Simulation summary

Formula & System & Functional & Remark & Activation barrier (from the adsorbed state) [eV] & Transition-state energy (relative to the separated reactants) [eV] & Reverse barrier [eV] & Overall barrier (largest rise from any state to a later one) [eV] \\
\hline
α-quartz SiO2(0001) with 9.7 F per nm² & etch step (*O)2SiF2 + CF3(g) → (*O)SiF2(CF3) + *O• (CF3• breaking the Si-O back bond, from the Si side), 1.44 nm² cell & ωB97M-V//r2SCAN+rVV10 with a CCSD(T) cluster correction & this method missed its lab check on barriers; semilocal DFT tends to lower or remove radicals' barriers & 3.08 & 2.93 & 0.31 & 3.08 \\